{"formula": "Li8I7Cl", "sg": "Fm-3m", "xc": "r2SCAN meta-GGA", "remark": "doubtful: the cell and its end members may not have kept one structure", "energy of mixing from LiCl and LiI in the Fm-3m structure [meV/atom]": 26.63}